Simulation summary

Q: What does PBEsol give for wurtzite Al$_{0.75}$Sc$_{0.25}$N with 4.17% Mg and 4.17% Zr on the cation sublattice (σ = 0, Al$_{32}$Sc$_{12}$Zr$_{2}$Mg$_{2}$N$_{48}$ SQS (one configuration), lowest path found for P reversal of 48 f.u., no constraint on the path) (remark: not checked against measurements)?
A: The switching barrier E$_{b}$ is 61.7 meV per formula unit.

Q: What does HSE06 on r2SCAN+rVV10 geometries give for calcium-doped Hf$_{0.5}$Zr$_{0.5}$O$_{2}$ in the polar Pca2_1 phase, Ca on 6.25% of cation sites with compensating V_O on 3.12% of O sites ((001) epitaxial film, biaxial strain of +2%, alloy modelled by one Hf$_{15}$Zr$_{15}$Ca$_{2}$O$_{62}$ SQS, spatially uniform switching where the spacer layers turn polar and the polar layers turn into spacers) (remark: not checked against measurements)?
A: The switching barrier E$_{b}$ is 26.2 meV per formula unit.

Task: estimate the PBEsol result for polar orthorhombic (Pca21) HfO2 with Gd on 6.25% of the cation sites and compensating vacancies on 1.56% of the O sites ((001) film at 0% biaxial strain, one quasi-random Hf30Gd2O63 cell, uniform polarization reversal with the polar and spacer layers swapping roles) (remark: not checked against measurements).
Answer: switching barrier E$_{b}$ 47.9 meV per formula unit, energy difference between the reversed and initial states at fixed dopant positions 18.8 meV per formula unit and switched charge density along c divided by two (P$_{s}$) 49.0 μC/cm2

Q: What does r2SCAN+rVV10 give for nitrogen-doped polar orthorhombic Hf$_{0.5}$Zr$_{0.5}$O$_{2}$ (space group Pca2_1), N on 3.12% of anion sites, compensating V_O on 1.56% of O sites ((001) film, biaxial strain ε = 0%, one Hf$_{16}$Zr$_{16}$O$_{61}$N$_{2}$ quasirandom cell, lowest-lying unconstrained +P to −P path found, 32 f.u.) (remark: not checked against measurements; the path passes a structure below both polar states)?
A: The switching barrier E$_{b}$ is 42.0 meV per formula unit.

Q: What does PBEsol give for polar orthorhombic (Pca21) ZrO2 with Ba on 6.25% of the cation sites and compensating vacancies on 3.12% of the O sites ((111) film at -2% biaxial strain, one quasi-random Zr30Ba2O62 cell, lowest unconstrained path found for polarization reversal in 32 formula units) (remark: not checked against measurements; the path passes a structure below both polar states)?
A: The switching barrier E$_{b}$ is 19.4 meV per formula unit.

Task: estimate the LDA result for wurtzite AlN with 25% Be and 25% Sn on the cation sublattice (σ = 0, Al$_{24}$Be$_{12}$Sn$_{12}$N$_{48}$ SQS (one configuration), lowest path found for P reversal of 48 f.u., no constraint on the path) (remark: not checked against measurements).
Answer: switching barrier E$_{b}$ 75.5 meV per formula unit

Task: estimate the r2SCAN result for wurtzite Al$_{0.75}$Sc$_{0.25}$N with 8.33% Ca and 8.33% Zr on the cation sublattice (σ = 0, Al$_{28}$Sc$_{12}$Zr$_{4}$Ca$_{4}$N$_{48}$ SQS (one configuration), lowest path found for P reversal of 48 f.u., no constraint on the path) (remark: not checked against measurements).
Answer: switching barrier E$_{b}$ 48.1 meV per formula unit

Q: What does PBEsol give for HfO$_{2}$:(Al,Nb) in the polar Pca2₁ phase, on 6.25% and 6.25% of cation sites respectively ((001) epitaxial film, biaxial strain of 0%, alloy modelled by one Hf$_{28}$Al$_{2}$Nb$_{2}$O$_{64}$ SQS, spatially uniform switching via a tetragonal structure) (remark: not checked against measurements; the tetragonal structure is distorted)?
A: The switching barrier E$_{b}$ is 51.6 meV per formula unit, the energy difference between the reversed and initial states at fixed dopant positions is 3.2 meV per formula unit and the switched charge density along c divided by two (P$_{s}$) is 49.8 μC/cm2.

Task: estimate the r2SCAN result for wurtzite ZnO containing 25 at.% beryllium relative to total cations ((0001) film, biaxial strain ε = -1%, one Zn$_{36}$Be$_{12}$O$_{48}$ quasirandom cell, lowest-lying unconstrained +P to −P path found, 48 f.u.) (remark: not checked against measurements).
Answer: switching barrier E$_{b}$ 46.4 meV per formula unit

Task: estimate the r2SCAN+rVV10 result for wurtzite AlN with 8.33% Mg and 8.33% Zr on the cation sublattice ((0001) film, biaxial strain ε = -2%, one Al$_{40}$Mg$_{4}$Zr$_{4}$N$_{48}$ quasirandom cell, lowest-lying unconstrained +P to −P path found, 48 f.u.) (remark: not checked against measurements).
Answer: switching barrier E$_{b}$ 89.7 meV per formula unit

Q: What does HSE06 on r2SCAN+rVV10 geometries give for gallium-doped ZrO$_{2}$ in the polar Pca2_1 phase, Ga on 6.25% of cation sites with compensating V_O on 1.56% of O sites ((001) film, biaxial strain ε = +2%, one Zr$_{30}$Ga$_{2}$O$_{63}$ quasirandom cell, lowest-lying unconstrained +P to −P path found, 32 f.u.) (remark: not checked against measurements)?
A: The switching barrier E$_{b}$ is 51.4 meV per formula unit.

Q: What does LDA give for Mg-substituted polar orthorhombic ZrO$_{2}$ with Mg on 3.12% of cation sites, having compensating vacancies on 1.56% and uncompensated vacancies on 1.56% of its O sites (unstressed, one Zr$_{31}$MgO$_{62}$ SQS, uniform polarization inversion, polar → tetragonal → reversed polar) (remark: not checked against measurements)?
A: The switching barrier E$_{b}$ is 35.1 meV per formula unit, the energy difference between the reversed and initial states at fixed dopant positions is 15.6 meV per formula unit and the switched charge density along c divided by two (P$_{s}$) is 52.1 μC/cm2.

Q: What does HSE06 on r2SCAN+rVV10 geometries give for lutetium-doped HfO$_{2}$ in the polar Pca2_1 phase, Lu on 6.25% of cation sites with compensating V_O on 1.56% of O sites ((001) film, biaxial strain ε = 0%, one Hf$_{30}$Lu$_{2}$O$_{63}$ quasirandom cell, lowest-lying unconstrained +P to −P path found, 32 f.u.) (remark: not checked against measurements; the path passes a structure below both polar states)?
A: The switching barrier E$_{b}$ is 34.7 meV per formula unit.

Task: estimate the LDA result for nitrogen-doped polar orthorhombic HfO$_{2}$ (space group Pca2_1), N on 3.12% of anion sites, compensating V_O on 1.56% of O sites ((001) film at 0% biaxial strain, Hf32O61N2 cell, lowest unconstrained path found for polarization reversal in 32 formula units) (remark: not checked against measurements; the path passes a structure below both polar states).
Answer: switching barrier E$_{b}$ 41.8 meV per formula unit

Q: What does r2SCAN+rVV10 give for wurtzite ZnO with 16.7% Li and 16.7% Al on the cation sublattice (σ = 0, Zn$_{32}$Li$_{8}$Al$_{8}$O$_{48}$ SQS (one configuration), lowest path found for P reversal of 48 f.u., no constraint on the path) (remark: not checked against measurements)?
A: The switching barrier E$_{b}$ is 46.2 meV per formula unit.

Q: What does PBEsol give for beryllium-doped Hf$_{0.5}$Zr$_{0.5}$O$_{2}$ in the polar Pca2_1 phase, Be on 3.12% of cation sites with compensating V_O on 1.56% of O sites ((111) epitaxial film, biaxial strain of 0%, alloy modelled by one Zr$_{16}$Hf$_{15}$BeO$_{63}$ SQS, spatially uniform switching via a tetragonal structure) (remark: not checked against measurements; the tetragonal structure is distorted)?
A: The switching barrier E$_{b}$ is 41.0 meV per formula unit, the energy difference between the reversed and initial states at fixed dopant positions is 16.4 meV per formula unit and the switched charge density along c divided by two (P$_{s}$) is 47.3 μC/cm2.